Computed values

At the PBEsol level, Tl2BiAsTe4 (space group P2/m, No. 10) shows a lattice constant a of 7.599 Å, a lattice constant b of 4.362 Å, a lattice constant c of 8.050 Å, a density of 7.880 g/cm³, a mean distance to the nearest neighbour of 3.054 Å and a β of the conventional cell of 108.1 °.